transition-state theory on optB88-vdW//r²SCAN+rVV10 predicts that the reaction [C4H7O2]* + Ru(tmm)(CO)3 → [C4H7O2]Ru(tmm)(CO)2* + CO (Ru(tmm)(CO)3 = tricarbonyl(trimethylenemethane)ruthenium) at a full inhibitor layer of butanoic acid (bound by nPrCOOH → C4H7O2* + ½ H2; 6.3 per nm²) on bare Ru(0001) (1.57 nm² cell, gas at 10 Pa) (remark: not checked against measurements; from a constrained structure, not a true saddle; the final products' energy is unknown; with estimated vibrations) has a log10 of the net turnover frequency in s⁻¹ at 150 °C, neglecting competing reactions of -62.8, a log10 of the net turnover frequency in s⁻¹ at 250 °C, neglecting competing reactions of -51.0 and a log10 of the net turnover frequency in s⁻¹ at 350 °C, neglecting competing reactions of -43.0.

transition-state theory on rev-vdW-DF2//r²SCAN+rVV10 predicts that the reaction O-H* + InMe3 → O-InMe2* + CH4 (InMe3 = trimethylindium) at a full inhibitor layer of aniline (bound by aniline + OH* → C6H6N* + H2O; 4.2 per nm²), less one molecule per cell, on amorphous HfO2 with 6.7 OH per 100 Å² of surface (1.19 nm² surface unit cell, gas-phase pressure of 10 Pa) (remark: not checked against measurements; one patch of a glass that a learned potential made; with estimated vibrations) has a log10 of the net turnover frequency in s⁻¹ at 150 °C, neglecting competing reactions of -1.3, a log10 of the net turnover frequency in s⁻¹ at 250 °C, neglecting competing reactions of -1.6 and a log10 of the net turnover frequency in s⁻¹ at 350 °C, neglecting competing reactions of -1.7.

transition-state theory on rev-vdW-DF2//r²SCAN+rVV10 predicts that the reaction [C6H5O]* + HfCl4 → Cl* + [C6H5O]HfCl3* at a full inhibitor layer of phenol (bound by phenol → C6H5O* + ½ H2; 2.7 per nm²) on W (110), bare (1.48 nm² surface unit cell, gas-phase pressure of 10 Pa) (remark: not checked against measurements; from a constrained structure, not a true saddle; the product can fall back, so it assumes a further step that takes 1 s; the top may be a constrained point on the way into the layer; with estimated vibrations) has a log10 of the net turnover frequency in s⁻¹ at 150 °C, neglecting competing reactions of 0.2, a log10 of the net turnover frequency in s⁻¹ at 250 °C, neglecting competing reactions of -2.5 and a log10 of the net turnover frequency in s⁻¹ at 350 °C, neglecting competing reactions of -4.3.

transition-state theory on optB88-vdW//r²SCAN+rVV10 gives the reaction Ru(PhEt)(Et-chd) → Ru(PhEt)* + Et-chd* (Ru(PhEt)(Et-chd) = (1-ethyl-1,4-cyclohexadiene)(ethylbenzene)ruthenium) at a full inhibitor layer of acetic acid (bound by AcOH → C2H3O2* + ½ H2; 6.7 per nm²) on Cu (111), bare (1.48 nm² surface unit cell, gas-phase pressure of 10 Pa) (remark: not checked against measurements; a surface atom is drawn up, over an unknown barrier; from a constrained structure, not a true saddle; the final products' energy is unknown; with estimated vibrations) a log10 of the net turnover frequency in s⁻¹ at 150 °C, neglecting competing reactions of -20.4, a log10 of the net turnover frequency in s⁻¹ at 250 °C, neglecting competing reactions of -16.4 and a log10 of the net turnover frequency in s⁻¹ at 350 °C, neglecting competing reactions of -13.6.

transition-state theory on optB88-vdW//r²SCAN+rVV10 predicts that the reaction Mo(CO)6 → Mo(CO)5* + CO* at a full inhibitor layer of methanesulfonic acid (bound by MeSO3H → CH3SO3* + ½ H2; 5.6 per nm²), less one molecule per cell, on clean TiN(100) (1.78 nm² surface unit cell, gas-phase pressure of 10 Pa) (remark: not checked against measurements; a surface atom is drawn up, over an unknown barrier; from a constrained structure, not a true saddle; its electronic state is in doubt; the final products' energy is unknown; with estimated vibrations) has a log10 of the net turnover frequency in s⁻¹ at 150 °C, neglecting competing reactions of -41.9, a log10 of the net turnover frequency in s⁻¹ at 250 °C, neglecting competing reactions of -34.3 and a log10 of the net turnover frequency in s⁻¹ at 350 °C, neglecting competing reactions of -29.1.

transition-state theory on HSE06-D3(BJ)//r²SCAN+rVV10 predicts that the reaction O-H* + Si(NCO)4 → O-Si(NCO)3* + HNCO at a full inhibitor layer of (dimethylamino)trimethylsilane (bound by SiMe3(NMe2) + H* → SiC3H9* + C2H7N; 2.8 per nm²), less one molecule per cell, on amorphous SiO2 with 4.1 OH per 100 Å² of surface (1.45 nm² surface unit cell, gas-phase pressure of 10 Pa) (remark: not checked against measurements; one patch of a glass that a learned potential made; the slab has a lower form; with estimated vibrations) has a log10 of the net turnover frequency in s⁻¹ at 150 °C, neglecting competing reactions of -11.3, a log10 of the net turnover frequency in s⁻¹ at 250 °C, neglecting competing reactions of -9.6 and a log10 of the net turnover frequency in s⁻¹ at 350 °C, neglecting competing reactions of -8.5.